Simulation summary

At the HSE06 level, InNbO4 (space group P2/c) shows a computed E$_{gap}$ of 4.81 eV. According to r²SCANh, magnesium indium aluminum nitride (Mg$_{24}$InAl$_{15}$N$_{32}$) (space group P1, triclinic) has a computed E$_{gap}$ of 3.85 eV. At the DD-r²SCANH with spin-orbit coupling level, KAsSe$_2$ (space group Cc, monoclinic) shows a computed E$_{gap}$ of 2.74 eV. At the HSE06 level, Tb(SeO3)I (space group Pnma) (remark: 4f levels left out) shows a computed E$_{gap}$ of 4.45 eV. At the HSE06 with spin-orbit coupling level, barium arsenide (BaAs$_2$) (space group Pc, monoclinic) shows a computed E$_{gap}$ of 0.86 eV. According to HSE06, manganese iron sulfide (Mn$_3$FeS$_6$) (space group P1, triclinic) has a computed E$_{gap}$ of 0.59 eV. At the HSE06 level, hafnium zirconium nitride (HfZr$_2$N$_4$) (space group Pnma, orthorhombic) shows a computed E$_{gap}$ of 2.00 eV. According to r²SCAN+rVV10, calcium zirconium vanadium oxide (CaZrV$_2$O$_8$) (space group C2/c, monoclinic) has a computed E$_{gap}$ of 3.11 eV.